crystal & symmetry & case & method & remark & result \\
\hline
Cu2H2OS & Pm & +1.6% biaxial strain in the (001) plane, other dimensions held & optB88-vdW & doubtful: it relaxed to a cell whose proportions differ from the given one's by over 8% & total energy per atom referenced to zero strain 2.612 meV per atom; ⟨σ_∥⟩ (tension positive) 2.197 GPa \\
SnCdSSe & - & 2D form, under an in-plane biaxial strain of +0.8% & LDA & - & total energy per atom referenced to zero strain 0.470 meV per atom; average in-plane stress (tensile positive) 0.217 N/m \\
Al2O3 & R3m & +2.4% uniaxial strain along [0001] & rigid-ion Morse (force field) & - & total energy per atom referenced to zero strain 4.613 meV per atom; uniaxial stress (+ tensile, − compressive) 6.720 GPa \\
Cu₃TaTe₃Se & R3m, no. 160 & +2.4% (101̄0) biaxial strain, out-of-plane dimension fixed & PET-OMat-S+D3(BJ) (machine-learned potential) & - & total energy per atom referenced to zero strain 6.733 meV per atom; ⟨σ_∥⟩ (tension positive) 1.719 GPa \\
Co₄NiSi₁₀ & I4/m, no. 87 & biaxially strained by -0.75% in the (001) plane & PET-OMat-S (machine-learned potential) & - & total energy per atom referenced to zero strain 0.979 meV per atom; ⟨σ_∥⟩ (tension positive) -1.611 GPa \\
ordered YCI₀.₅Br₀.₅ & - & 2D form, in-plane uniaxial ε = +3%, ⊥ shortest lattice translation & SevenNet-l3i5 (machine-learned potential) & - & total energy per atom referenced to zero strain 2.555 meV per atom; σ_2D (uniaxial, tensile positive) 1.156 N/m \\
CoPt3Si8 & Cmmm & +3% uniaxial strain along [001], other dimensions held & MACE-MPA-0 (machine-learned potential) & - & total energy per atom referenced to zero strain 7.757 meV per atom; uniaxial stress (+ tensile, − compressive) 5.301 GPa \\
LiCaSb & P4/nmm & +3% biaxial strain in the (001) plane, other dimensions held & PET-OMat-S+D3(BJ) (machine-learned potential) & - & total energy per atom referenced to zero strain 12.72 meV per atom; ⟨σ_∥⟩ (tension positive) 2.659 GPa \\